Calculations on the Ba-Mg-Cu compound BaMgCu2 (space group R-3m) with r²SCAN+SOC yield an energy of formation of 0.0 eV/atom.

With SG4, we obtain for copper phosphide (Cu2P) (space group Fm-3m) an energy of formation of -0.1 eV/atom.

With PBEsol, we obtain for tantalum titanium silicide (TaTiSi) (space group Fmmm) an energy of formation of -0.7 eV/atom.

With r²SCAN+rVV10+SOC, we obtain for titanium zinc indium nitride (Ti4ZnInN2) (space group P-6m2) an energy of formation of -1.2 eV/atom.

Calculations on silver calcium tin chloride (Ag2CaSnCl6) (space group R3) with r²SCAN+SOC yield an energy of formation of -1.4 eV/atom.

With LDA, we obtain for Zn4OTe2S (space group P-42m) (remark: doubtful: it includes the strain energy of another functional's geometry) an energy of formation of -0.6 eV/atom.

With HSE06, we obtain for AuAlTe2 (space group I-42d) an energy of formation of -0.4 eV/atom.

Calculations on K2GeH6 (space group P-3m1) with r²SCAN yield an energy of formation of -0.1 eV/atom.

With r²SCAN+D3(BJ)-ATM+SOC, we obtain for CsScSeTe (space group R3m) an energy of formation of -1.7 eV/atom.

Calculations on Sr2Mg2CdAgSn4 (space group C222) with r²SCAN yield an energy of formation of -0.5 eV/atom.

Calculations on Mg2PH (space group R-3m) with r²SCAN yield an energy of formation of -0.5 eV/atom.

Calculations on niobium tungsten molybdenum oxide (NbWMoO9) (space group P3m1) with vdW-DF2 (remark: doubtful: it includes the strain energy of another functional's geometry) yield an energy of formation of -2.3 eV/atom.

Calculations on potassium lutetium iron sulfide (KLu2FeS6) (space group R-3) with PBEsol yield an energy of formation of -1.1 eV/atom.

With rev-vdW-DF2, we obtain for W4Ag (space group I4/mmm) an energy of formation of 0.5 eV/atom.

Calculations on PtPd2In3 (space group P4/mmm) with rVV10 yield an energy of formation of -0.4 eV/atom.

With HSE06, we obtain for Ga5As4Sb (space group Imm2) (remark: doubtful: it includes the strain energy of another functional's geometry) an energy of formation of -0.4 eV/atom.